With r2SCAN meta-GGA, we obtain for Sc2V3O8 [C2] a heat of formation of -3.0 eV per atom.
With r2SCAN meta-GGA, we obtain for Ti4NbN4 [I4/m] a heat of formation of -1.7 eV per atom.
Measurements on As2Te3 (C2/m) find a formation enthalpy of -9 kcal/mol, or -0.078 eV/atom (298 K). With r²SCAN+rVV10, we obtain for alpha-arsenic(III) telluride a heat of formation of 0.0 eV per atom.
With r2SCAN meta-GGA, we obtain for Pb2Tm6MnS14 [P3] a heat of formation of -1.6 eV per atom.
Calculations on Ni3PtSi4 [P2_1/m] with r2SCAN meta-GGA yield a heat of formation of -0.5 eV per atom.
Calculations on BiInTe2 [R-3m] with HSE06 hybrid DFT yield a heat of formation of -0.3 eV per atom.
With r2SCAN meta-GGA, we obtain for ZrTa2C [Cmmm] a heat of formation of -0.5 eV per atom.
Calculations on Sm2Cr2Fe15 [R-3m] with r2SCAN meta-GGA yield a heat of formation of 0.1 eV per atom.